Compound; Symmetry; System; Method; Result
thortveitite (Sc2Si2O7); -; -; MS2; calculated bandgap 5.0 eV
Sr2TiSnO6; P4/mmm; P4/mmm order with 33% unlike pairs; r2SCAN0; calculated bandgap 4.5 eV
orthorhombic SnSiO4; Cmmm; under +1.8% shear between [100] and [001]; PBE; "energy relative to the unstrained structure 2.036 meV/atom; shear component of the stress tensor 3.524 GPa"
monoclinic Ta2WTi; C2/m; ordered C2/m structure with 44% unlike-atom pairs; PBE; density of electronic states g(E) within roughly 0.4 eV on either side of the Fermi level 1.250 states/eV per atom
trigonal ZnBeSe2; P3m1; under +3% shear between [0001] and [11-20]; revPBE; "energy relative to the unstrained structure 1.715 meV/atom; shear component of the stress tensor 0.857 GPa"
MgHgCl4; P-4m2; -; r2SCAN+D4; average volume per atom 27 A^3/atom
trigonal Mg4SSeTe2; P3m1; -; PBE; "direction-averaged hole mass m_h (harmonic mean) 0.520 m_e; G_Hill 13.82 GPa; Hill Young's modulus E_H 37.17 GPa; elastic constant C11 59.84 GPa; elastic constant C12 31.55 GPa"
InAlSb2; I-42d; +3% biaxial strain in the (001) plane; GLLB-SC; calculated bandgap 0.8 eV